Computed values

Q: What does DFT-r2SCAN give for Σ11 (113)[1-10] symmetric tilt grain boundary of CaF2-structured CoSi2 with substitutional Si on Co sites (1.07 solute atoms per nm²) (remark: the solute's site lies off the boundary plane)?
A: The minimum Si-Co distance is 2.22 Å, the nearest-neighbor Si-Si distance (shortest) is 2.31 Å and the change in grain boundary normal expansion with respect to the clean boundary is 0.07 Å.